Computed values

## Sb substituting for Si at the symmetric Σ3 [1-10] tilt grain boundary with (112) boundary plane in fluorite CoSi2, replacing the least crowded silicon atom, one solute atom for every 1.04 nm²
r²SCAN results
remark: not checked against measurements
E_seg vs. substitutional solute in bulk CoSi2 (E_seg < 0: segregation favored): -0.68 eV